Ag3PdGaO4 [P21/m] / r²SCAN / ρ 7.91 g/cm^3 / energy above the convex hull of competing phases 22 meV per atom / cohesive energy 3.79 eV atom⁻¹ / total DOS at the Fermi energy 0.08 per eV per atom